We ran r2SCAN on GdMnB4 in Pbam, No. 55 and found that its formation energy per atom is -0.6 eV/atom.
We ran r2SCAN+rVV10 on C14H14Cu2I2N4 in C2/c, No. 15 and found that its formation energy per atom is 0.0 eV/atom.